Computed values

With transition-state theory on ωB97M-V//r²SCAN+rVV10, we obtain for the reaction O-H* + Mo(NtBu)2(NMe2)2 → O-Mo(NtBu)2(NMe2)* + HNMe2 (Mo(NtBu)2(NMe2)2 = bis(tert-butylimido)bis(dimethylamido)molybdenum) at a full inhibitor layer of ethanol (bound by EtOH + OH* → C2H5O* + H2O; 5.4 per nm²), less one molecule per cell, on a-Al2O3 with a surface OH coverage of 7.2 per nm² (1.11 nm² slab cell, gas phase at 10 Pa) (remark: not checked against measurements; crowded by its periodic images; from a constrained structure, not a true saddle; one patch of a glass that a learned potential made; the slab has a lower form; the top may be a constrained point on the way into the layer; with estimated vibrations) a log10 of the rate constant from the adsorbed state in s⁻¹ at 250 °C of -13.9.
Calculations on wurtzite GaN doped with 8.33% Gd on the cation sites ((0001) film, +1% epitaxial strain, one Ga44Gd4N48 SQS supercell) with DFT-PBEsol (remark: the same calculation in r2SCAN+rVV10 missed its lab check) yield an ε∞ perpendicular to c of 6.24 and an ion-clamped dielectric constant parallel to c of 6.34.
Calculations on the Pt_Si defect in 3C-SiC (charge state +2, free-carrier scattering neglected) with PBEsol (partly with r²SCAN force constants) + T-matrix and Boltzmann transport (remark: the same calculation in r2SCAN missed its lab check on dopants that give free carriers; the defect's scattering is probably a little low; from a small supercell, whose images affect the defect strongly) yield a defect density required to reduce the lattice thermal conductivity by 10% at 300 K of 1.8e+18 cm^-3 and a defect density required to reduce the lattice thermal conductivity by 50% at 300 K of 3.7e+19 cm^-3.
With B3LYP-D4/C-PCM with no outer waters, we obtain for aqueous-phase [NiCl(OH)(H2O)4] (octahedral, spin multiplicity 3) a bond distance d(O–H) for the H with the most positive atomic charge of 0.971 angstrom, a ZPE of 290.0 kJ mol⁻¹ and a coordination number of the Ni center of 6.
Calculations on the etch step Cl2(g) → Cl (on 1 Hf and 1 O) + Cl (on 1 Hf) (Cl2 breaking its Cl-Cl bond) on bare amorphous HfO2 surface (1.19 nm² supercell) with RPBE//r²SCAN+rVV10 (remark: not checked against measurements; one patch of a glass that a learned potential made) yield an E(TS) − E(adsorbed state) of 0.23 eV, a transition state energy with respect to the separated reactants of 0.07 eV and an activation energy of the reverse reaction of 0.36 eV.
With DFT-PBEsol, we obtain for NaCl-type AlN with 16.7% Mg and 16.7% Hf substitution on the cation sublattice (no applied stress, one SQS realization with cell contents Al32Mg8Hf8N48) (remark: not checked against measurements) an a-axis lattice constant of 4.200 angstrom.
Calculations on a two-atom system of uncharged Al and Hg in free space (energy: CM frame, scattering: classical, potential: repulsive part, state: lowest found) with scalar-relativistic ωB97M-V (remark: not checked against measurements) yield a momentum-transfer cross section at 100 eV of 4.10 Å², a momentum-transfer cross section at 300 eV of 2.52 Å², a momentum-transfer cross section at 1000 eV of 1.30 Å² and a momentum-transfer cross section at 3000 eV of 0.652 Å².
Calculations on gaseous GeH3(iPr) (name: isopropylgermane) with CCSD(T)//ωB97X-D3(BJ) (remark: not checked against measurements) yield a vertical IE of 10.17 eV and an adiabatic ionisation energy of 9.14 eV.
Calculations on the reaction Si-O + HF → Si-F + H-O of one molecule with one Si-O bond in Si30B8O72 model of borosilicate glass with four B for every 15 Si (attack on Si bonded to 4 O, cleaving one typical 1.61 Å bond to O that bridges 2 Si at 148°) with r²SCAN+rVV10 (remark: this method missed its lab check on reaction energies; the glass is a bond-switching model) yield a ΔG of reaction at 25 °C, 1 bar per gas of 0.70 eV, a ΔG of reaction at 400 °C, 1 bar per gas of 1.26 eV and a ΔG of reaction at 900 °C, 1 bar per gas of 1.99 eV.
With optB88-vdW//rev-vdW-DF2, we obtain for the conversion of Ta(NH)I2* to Ta(HI)NI* on N-terminated ε-TaN(10-11) (remark: the same calculation in rev-vdW-DF2 missed its lab check) an activation barrier relative to the adsorbed reactant of 2.64 eV.
Calculations on the gas-phase electron-impact dissociative ionization e + LaCl2I → LaCl2⁺ + I + 2e with B2GP-PLYP-D3(BJ)//ωB97X-D3(BJ) (remark: not checked against measurements; includes a large, rough spin-orbit shift) yield a reaction threshold energy from thermochemistry at 0 K of 9.87 eV.
With transition-state theory on ωB97M(2)//PBE0-D3(BJ), we obtain for the gas-phase reaction Pb(NEtMe)4 → Pb(NHMe)(NEtMe)3 + C2H4 (remark: not checked against measurements) a log10[k∞(200 °C)/s⁻¹] of -14.5, a log10[k∞(300 °C)/s⁻¹] of -9.6 and a log10[k∞(400 °C)/s⁻¹] of -6.2.
Calculations on orthorhombic Pca2_1 Hf0.5Zr0.5O2 with La and Ga on 3.12% and 3.12% of the cation sites and compensating V_O on 1.56% of the O sites (no applied stress, one SQS realization with cell contents Hf15Zr15LaGaO63) with DFT-HSE06 (remark: not checked against measurements) yield a calculated bandgap energy (counting any defect levels) of 5.1 eV.
With PBEsol + Kubo-Greenwood, we obtain for a random distribution of osmium vacancies in tetragonal Os2Al3 (space group I4/mmm) (c = 6.0/100 per lattice site, or 15% relative to Os sites only, static ions, directional average) (remark: not checked against measurements; spin-orbit coupling, which is left out, would probably raise it) a ρ0 of 156 micro-ohm cm and a concentration-normalised residual resistivity of the defects of 26 μΩ cm per % of sites.
With DFT-r2SCAN, we obtain for an O atom (bonded to 1 In and 3 Zn; 3.25 Å from the defect) at an O vacancy (charge +2; the missing O was bonded to 2 In and 2 Zn; nearest metals In at 2.5 Å, Zn at 2.6 Å, Zn at 2.6 Å, Zn at 2.6 Å and In at 2.7 Å) in amorphous In-Ga-Zn oxide (In:Ga:Zn = 5:1:6) (remark: such values missed their lab check; a learned potential made the glass) a ¹⁷O QCC (C_Q) of 3.39 MHz and an EFG asymmetry parameter η of 0.61.
Calculations on a Ga atom (bonded to 4 O; 2.87 Å from the defect) at an O vacancy (charge +2; the missing O was bonded to 1 In, 1 Ga and 2 Zn; nearest metals Zn at 2.1 Å, Zn at 2.2 Å, Ga at 2.2 Å, In at 2.3 Å and Ga at 2.9 Å) in amorphous InGaZnO4 (cooled at 3 K/ps) with DFT-r2SCAN (remark: such values missed their lab check; a learned potential made the glass) yield a ⁷¹Ga quadrupolar coupling constant C_Q of 16.0 MHz and an EFG asymmetry parameter η of 0.69.